With r²SCAN+rVV10, we obtain for AlVSeS3 in C2/m (remark: the magnetic order is undecided) a net magnetic moment of 0.23 μB per atom.

Calculations on BaHf5Sn3 in Cmcm with r2SCAN yield a net magnetic moment of 0.00 μB per atom.

Calculations on HfTaMoSe6 in Pm with r²SCAN+rVV10 yield a net magnetic moment of 0.00 μB per atom.

With r2SCAN, we obtain for Ca2Ge2O6(O2) in P1 (remark: the magnetic order is undecided) a net magnetic moment of 0.03 μB per atom.

Calculations on TlCuSiTe3 in P2221 with r²SCAN+rVV10 yield a net magnetic moment of 0.00 μB per atom.

With r2SCAN, we obtain for Sc2ZrO5 in P-1 a net magnetic moment of 0.00 μB per atom.

With r2SCAN, we obtain for Mg3Au in Pmmn a net magnetic moment of 0.00 μB per atom.

With r²SCAN+rVV10, we obtain for Zn2GaO3(NO3) in P-1 a net magnetic moment of 0.00 μB per atom.

With r2SCAN, we obtain for Cu3Mg2GaO8 in P4_332 a net magnetic moment of 0.00 μB per atom.

Calculations on ordered Mg0.5Zn0.5Te in I-42d with HSE06 yield a net magnetic moment of 0.00 μB per atom.

Calculations on Ba2NiGe2P5 in P-1 with r2SCAN yield a net magnetic moment of 0.00 μB per atom.

Calculations on MoMnIr6 in P-6m2 with r2SCAN yield a net magnetic moment of 0.00 μB per atom.

Calculations on Mg2Co in Fm-3m with r2SCAN yield a net magnetic moment of 0.00 μB per atom.

With r2SCAN, we obtain for CaFeSn3 in Pm-3n a net magnetic moment of 0.00 μB per atom.

With r²SCAN+U, we obtain for Mn7Ti4O18 in P3 (remark: the magnetic order is undecided) a net magnetic moment of 0.45 μB per atom.

With r2SCAN, we obtain for Ti3MoAl2 in P-3m1 a net magnetic moment of 0.00 μB per atom.